Calculated properties

At the PBEsol on r2SCAN geometries level, Os diffusing interstitially in tungsten disilicide (#139) (remark: not checked against measurements; may not be converged with the cell's size) shows a highest saddle-point energy along the Os diffusion path relative to bulk Os of 9.11 eV.

At the rev-vdW-DF2 level, CO on Al/Co-terminated CoAl(110) with 11.0 preadsorbed O atoms/nm² (surface cell area 0.91 nm²) (remark: the surface itself rearranges; the layer rearranges into a higher form than its reference, and a lower one may exist) shows a q_Bader(ads) of -0.33 e, a work function change upon adsorption, ΔΦ of -0.33 eV and a maximum harmonic vibrational wavenumber of the adsorbate of 1958 cm-1.